Simulation summary

When Rh in place of one Si atom in the top plane of the Si-terminated NbSi2(10-12) surface (Rh relaxes off the site) is calculated with rev-vdW-DF2 (remark: metastable, as the impurity lies lower away from the site), the height of Rh above the clean surface's top atoms is 0.11 Å, the displacement of Rh from the lattice site is 1.42 Å, the distance from Rh to the nearest Si is 2.29 Å, the distance from Rh to the nearest Nb is 2.64 Å, the Bader charge of Rh is -1.06 e and the largest displacement of a host atom is 0.40 Å.